Calculated properties

Crystal; System; Method; Remark; lg of the substrate-to-substrate uptake rate ratio, Cu(111) divided by SiO2, T = 150 °C; lg of the substrate-to-substrate uptake rate ratio, Cu(111) divided by SiO2, T = 250 °C; lg of the substrate-to-substrate uptake rate ratio, Cu(111) divided by SiO2, T = 350 °C
bare Cu(111) versus amorphous SiO2 with 4.1 OH per nm²; "initial uptake of (cyclopentadienyl)tris(dimethylamido)hafnium after the inhibitor aniline (100 Pa; a full layer wherever it stays), precursor at 10 Pa"; transition-state theory on rev-vdW-DF2//r2SCAN+rVV10 (no better than guessing on published processes); "this method missed its lab check on sticking probabilities; first steps on ideal surfaces, not a film's selectivity; one patch of a glass that a learned potential made; the slab has a lower form; this approach missed its lab check on selectivity; uptake on Cu(111) is rough"; -1.6; -2.5; -3.1